{"formula": "InAg2Au", "sg": "I-4m2", "case": "tin substitutional on indium (SnIn), 1 of 8 replaced", "xc": "r²SCAN+D3(BJ)", "density of electronic states g(E) within roughly 0.4 eV on either side of the Fermi level [states/eV per atom]": 0.278}
{"formula": "B2 InRh", "xc": "DFT-LDA", "density of electronic states g(E) within roughly 0.4 eV on either side of the Fermi level [states/eV per atom]": 0.516}
{"formula": "CuAu4Pd3", "sg": "C2/m", "case": "neutral missing palladium atom (VPd) (next to 8 Au and 4 Pd), supercell size: 32 atoms", "xc": "HSE06 hybrid DFT", "remark": "doubtful: the average over energy may be far from the value at the Fermi level itself, and can even change the other way", "density of electronic states g(E) within roughly 0.4 eV on either side of the Fermi level [states/eV per atom]": 0.258}
{"formula": "Ta7Se12", "sg": "C2/m", "case": "bromine substitutional on selenium (BrSe) (site 2 of 4), 1 of 24 replaced", "xc": "r²SCAN+D3(BJ)", "density of electronic states g(E) within roughly 0.4 eV on either side of the Fermi level [states/eV per atom]": 0.436}